Simulation summary

| Compound | Symmetry | Case | Theory | Result |
|---|---|---|---|---|
| BiCsHIn | P3m1 | - | BLYP | lowest optical phonon at the zone centre (negative if imaginary) 40.75 cm⁻¹ |
| CaI4Na2 | C2/m | - | WC | calculated band gap 3.26 eV |
| HfNi2Si2 | I4/mmm | -0.5% uniaxial strain along [110] | PBEsol | density of states within about 0.2 eV of the Fermi level 0.529 states/eV per atom; energy relative to the unstrained cell 0.228 meV/atom; uniaxial stress, positive in tension -1.043 GPa |
| IrIn2BiO8 | Cmmm | - | r2SCAN | lattice constant a 6.746 Å; lattice constant b 6.927 Å; lattice constant c 6.558 Å; density 8.224 g/cm³; mean distance to the nearest neighbour 2.016 Å; shortest distance from In to its first shell of neighbours 2.122 Å |